First-principles data

When Mg/Ti co-substituted AlN in the layered hexagonal phase, kept flat, with cation-site fractions of 16.7% and 16.7%, respectively (clamped to the wurtzite phase's (0001) plane at 0% biaxial strain, one quasi-random Al32Mg8Ti8N48 cell) is calculated with HSE06 on r2SCAN+rVV10 geometries (remark: not checked against measurements), the valence band maximum relative to that of the wurtzite film, aligned at the anions is 0.81 eV and the E_CBM − E_CBM(wurtzite film), aligned at the anions is -0.48 eV.
We ran HSE06 on r2SCAN+rVV10 geometries on Mg/Si co-substituted GaN in the layered hexagonal phase, kept flat, with cation-site fractions of 16.7% and 16.7%, respectively (clamped to the wurtzite phase's (0001) plane at -2% biaxial strain, one quasi-random Ga32Mg8Si8N48 cell) (remark: not checked against measurements) and found that its valence band maximum relative to that of the wurtzite film, aligned at the anions is 0.00 eV and its E_CBM − E_CBM(wurtzite film), aligned at the anions is -0.21 eV.
We ran HSE06 on r2SCAN+rVV10 geometries on vacancy-compensated Hf-doped AlN in the layered hexagonal phase, kept flat, with 6.25% Hf and 2.08% vacancies per cation site (clamped to the wurtzite phase's (0001) plane at -2% biaxial strain, one quasi-random Al44Hf3N48 cell) (remark: not checked against measurements) and found that its valence band maximum relative to that of the wurtzite film, aligned at the anions is -0.03 eV and its E_CBM − E_CBM(wurtzite film), aligned at the anions is -0.04 eV.
We ran HSE06 on r2SCAN+rVV10 geometries on Zn/Zr co-substituted GaN in the layered hexagonal phase, kept flat, with cation-site fractions of 16.7% and 16.7%, respectively (clamped to the wurtzite phase's (0001) plane at -2% biaxial strain, one quasi-random Ga32Zn8Zr8N48 cell) (remark: not checked against measurements) and found that its valence band maximum relative to that of the wurtzite film, aligned at the anions is -0.03 eV and its E_CBM − E_CBM(wurtzite film), aligned at the anions is -0.02 eV.
We ran HSE06 on r2SCAN+rVV10 geometries on In-doped layered hexagonal GaN (8.33% of cation sites, layers held flat) (clamped to the wurtzite phase's (0001) plane at -2% biaxial strain, one quasi-random Ga44In4N48 cell) (remark: not checked against measurements) and found that its valence band maximum relative to that of the wurtzite film, aligned at the anions is -0.29 eV and its E_CBM − E_CBM(wurtzite film), aligned at the anions is -0.30 eV.
We ran HSE06 on r2SCAN+rVV10 geometries on Zn/Si co-substituted GaN in the layered hexagonal phase, kept flat, with cation-site fractions of 16.7% and 16.7%, respectively (clamped to the wurtzite phase's (0001) plane at -2% biaxial strain, one quasi-random Ga32Zn8Si8N48 cell) (remark: not checked against measurements) and found that its valence band maximum relative to that of the wurtzite film, aligned at the anions is -0.34 eV and its E_CBM − E_CBM(wurtzite film), aligned at the anions is -0.42 eV.
We ran HSE06 on r2SCAN+rVV10 geometries on In-doped layered hexagonal GaN (16.7% of cation sites, layers held flat) (clamped to the wurtzite phase's (0001) plane at 0% biaxial strain, one quasi-random Ga40In8N48 cell) (remark: not checked against measurements) and found that its valence band maximum relative to that of the wurtzite film, aligned at the anions is 0.00 eV and its E_CBM − E_CBM(wurtzite film), aligned at the anions is 0.18 eV.